Computed values

tetragonal Tl<sub>2</sub>CuNiF<sub>6</sub> (thallium copper nickel fluoride) (#123) was studied in r²SCAN+U, where its m<sub>h</sub> (∥ ab) equals 1.1 m_0 and its hole mass parallel to the c-axis equals 7.8 m_0.

Within r²SCAN+U, triclinic CuNi<sub>2</sub>P<sub>2</sub>O<sub>8</sub> (#2) is found to have an effective hole mass at 20 degrees from the direction perpendicular to the a–c plane of 6.0 m_0 and a hole effective mass m<sub>h</sub>* at 9° from [100] of 9.8 m_0.

Within DFT-r2SCAN, orthorhombic AgOHF (#19) is found to have a hole eff. mass (a direction) of 1.6 m_0, a hole eff. mass (b direction) of 1.6 m_0 and a hole mass parallel to the c-axis of 2.2 m_0.

Within DFT-r2SCAN, YAuSe2 (Ama2) is found to have a hole mass parallel to the c-axis of 0.16 m_0, a hole eff. mass (a direction) of 1.2 m_0 and a hole eff. mass (b direction) of 2.7 m_0.

monoclinic TiTa<sub>2</sub>O<sub>6</sub> (titanium tantalum oxide) (#12) was studied in r²SCAN+U, where its hole eff. mass (b direction) equals 0.67 m_0, its m*<sub>h</sub> (2° off [101]) equals 0.90 m_0 and its m*<sub>h</sub> (11° off [10−1]) equals 7.0 m_0.

Within DFT-r2SCAN, orthorhombic URbSbO<sub>6</sub> (#74) is found to have a hole eff. mass (a direction) of 1.2 m_0, a hole eff. mass (b direction) of 1.5 m_0 and a hole mass parallel to the c-axis of 2.0 m_0.

Within DFT-r2SCAN, monoclinic CaMg<sub>5</sub>S<sub>6</sub> (calcium magnesium sulfide) (#12) is found to have a m*<sub>h</sub> (15° off [101]) of 0.93 m_0, a m*<sub>h</sub> (15° off [10−1]) of 1.2 m_0 and a hole eff. mass (b direction) of 1.3 m_0.

Within DFT-r2SCAN, triclinic Gd<sub>2</sub>SiO<sub>7</sub>C (#2) is found to have a m*<sub>h</sub> (18° off [111]) of 2.2 m_0, a m*<sub>h</sub> (10° off [1−10]) of 7.1 m_0 and a hole effective mass m<sub>h</sub>* at 17° from [001] of 22 m_0.

orthorhombic Ca<sub>2</sub>RbIO<sub>6</sub> (#58) was studied in DFT-r2SCAN, where its hole eff. mass (b direction) equals 7.2 m_0, its hole mass parallel to the c-axis equals 8.1 m_0 and its hole eff. mass (a direction) equals 19 m_0.

Within DFT-r2SCAN, Na2Cu(CO3)(SO4) (P21/m) is found to have a hole eff. mass (b direction) of 0.76 m_0.

Within DFT-r2SCAN, orthorhombic sodium sulfate (#62) is found to have a hole eff. mass (b direction) of 5.3 m_0, a hole mass parallel to the c-axis of 7.6 m_0 and a hole eff. mass (a direction) of 17 m_0.

Within r²SCAN+rVV10, C13H9CoNO5 (Imma) is found to have a hole eff. mass (a direction) of 3.8 m_0.

monoclinic Li<sub>4</sub>AlCrO<sub>6</sub> (lithium aluminum chromium oxide) (#5) was studied in r²SCAN+U, where its hole effective mass m<sub>h</sub>* at 2° from [100] equals 2.3 m_0, its valence-band hole effective mass at an angle of 2° to the reciprocal axis c* equals 3.6 m_0 and its hole eff. mass (b direction) equals 4.4 m_0.

triclinic strontium hydrogen selenite (#2) was studied in r²SCAN+rVV10, where its m*<sub>h</sub> (11° off [10−1]) equals 2.2 m_0, its m*<sub>h</sub> (12° off [101]) equals 3.8 m_0 and its effective hole mass at 13 degrees from the direction perpendicular to the a–c plane equals 5.9 m_0.

monoclinic AgCrBr<sub>4</sub> (silver chromium bromide) (#10) was studied in r²SCAN+U+rVV10, where its hole eff. mass (b direction) equals 0.72 m_0, its hole effective mass perpendicular to the ab plane equals 3.1 m_0 and its hole eff. mass (a direction) equals 13 m_0.

ZnInON (Pmc21) was studied in DFT-r2SCAN, where its hole eff. mass (a direction) equals 0.34 m_0, its hole mass parallel to the c-axis equals 3.4 m_0 and its hole eff. mass (b direction) equals 17 m_0.

Within r²SCAN+U, triclinic CuCr<sub>2</sub>O<sub>6</sub> (copper chromium oxide) (#2) is found to have a m*<sub>h</sub> (19° off [11−1]) of 0.82 m_0, a m*<sub>h</sub> (18° off [1−11]) of 1.9 m_0 and a m*<sub>h</sub> (19° off [011]) of 8.0 m_0.

Within DFT-r2SCAN, tetragonal lead selenate (#88) is found to have a m<sub>h</sub> (∥ ab) of 1.2 m_0 and a hole mass parallel to the c-axis of 3.0 m_0.

tetragonal sulfuryl fluoride (#92) was studied in r²SCAN+rVV10, where its hole mass parallel to the c-axis equals 27 m_0.

monoclinic CdPb<sub>2</sub>O<sub>2</sub>Cl<sub>2</sub> (#12) was studied in r²SCAN+rVV10, where its hole eff. mass (b direction) equals 1.2 m_0, its hole effective mass m<sub>h</sub>* at 15° from [001] equals 1.6 m_0 and its hole effective mass at 15° from the a* axis equals 2.3 m_0.

Within DFT-r2SCAN, TlRuF5 (C2/c) is found to have a hole mass parallel to the c-axis of 3.1 m_0, a hole eff. mass (b direction) of 9.1 m_0 and an effective mass of holes normal to the (100) plane of 44 m_0.

tetragonal Hg<sub>2</sub>Tl<sub>5</sub>I<sub>4</sub>Br<sub>5</sub> (#140) was studied in r²SCAN+rVV10, where its m<sub>h</sub> (∥ ab) equals 1.6 m_0 and its hole mass parallel to the c-axis equals 2.5 m_0.

tetragonal Sr<sub>2</sub>SiO<sub>3</sub>Cl<sub>2</sub> (#87) was studied in DFT-r2SCAN, where its m<sub>h</sub> (∥ ab) equals 24 m_0 and its hole mass parallel to the c-axis equals 2.4 m_0.

monoclinic Li<sub>4</sub>O<sub>3</sub>H<sub>3</sub>Cl (#11) was studied in DFT-r2SCAN, where its hole eff. mass (b direction) equals 6.5 m_0, its effective mass of holes normal to the (100) plane equals 11 m_0 and its hole mass parallel to the c-axis equals 38 m_0.